First-principles data

At the r²SCAN level, Pt₃Hf₂Mg (Imma) shows a formation energy from the elements of -1.04 eV/atom.

According to r²SCAN, Ga₂Ag (I4/mcm) has a formation energy from the elements of 0.11 eV/atom.

At the r²SCAN level, La8Mg2Zn (C2/m) shows a formation energy from the elements of -0.07 eV/atom.

At the r²SCAN+rVV10 level, CsTlI2 (P4/mmm) shows a formation energy from the elements of -1.24 eV/atom.

At the r²SCAN+U level, NpCa₃O₆ (R3̄) shows a formation energy from the elements of -3.32 eV/atom.

At the r²SCAN+rVV10 level, PtBaSb (P6₃/mmc) shows a formation energy from the elements of -1.06 eV/atom.

According to r²SCAN+rVV10, PdTeCl₂ (P1̄) has a formation energy from the elements of -0.66 eV/atom.

According to r²SCAN, Mo₄W (C2/m) has a formation energy from the elements of 0.00 eV/atom.

According to r²SCAN+rVV10, C₉H₁₄ClN₃O₃ (P2₁) has a formation energy from the elements of -0.36 eV/atom.

According to r²SCAN, AgPdHf₄ (P4/mmm) has a formation energy from the elements of -0.31 eV/atom.

According to r²SCAN, Sn₄IrRhSr₂ (Amm2) has a formation energy from the elements of -0.64 eV/atom.

According to r²SCAN+rVV10, PuNa₂SbTe₄ (P2/m) has a formation energy from the elements of -0.94 eV/atom.

According to r²SCAN+rVV10, Bi₅Sb₇ (Cm) has a formation energy from the elements of -0.01 eV/atom.

At the r²SCAN level, PtRh₃Mn (P2₁/m) shows a formation energy from the elements of -0.23 eV/atom.

According to r²SCAN, RuTmF₇ (P2₁/m) has a formation energy from the elements of -3.11 eV/atom.

According to r²SCAN+U+rVV10, Co₂MgCsBr₈ (P1̄) has a formation energy from the elements of -1.04 eV/atom.

At the r²SCAN+U level, InFeLiF₆ (P4₂nm) shows a formation energy from the elements of -2.81 eV/atom.

At the r²SCAN level, ScFe6Si6 (P6/mmm) shows a formation energy from the elements of -0.38 eV/atom.

According to r²SCAN+rVV10, PdTe2 (Cmce) has a formation energy from the elements of -0.31 eV/atom. Experiment gives PdTe2 (P-3m1) a formation enthalpy of -75.75 kJ/mol (298.15 K, solution calorimetry).

According to r²SCAN, Sr3CuGe3 (C2/m) has a formation energy from the elements of -0.60 eV/atom.

At the r²SCAN+rVV10 level, V₂Se₉ (C2/c) shows a formation energy from the elements of -0.47 eV/atom.

At the r²SCAN level, InNi₅Sc₁₂ (Immm) shows a formation energy from the elements of -0.37 eV/atom.

At the r²SCAN level, NiCo (R3̄m) shows a formation energy from the elements of 0.02 eV/atom.

At the r²SCAN level, Cu₄PtCa (P6̄m2) shows a formation energy from the elements of -0.32 eV/atom.